DFT results

Formula, Symmetry, Theory, Atomic volume [Å³ per atom]
Cm6OsBr10, P-1, r2SCAN+rVV10, 33
Na7Y2(P3O10)(P2O7)2, P2/c, r2SCAN meta-GGA, 13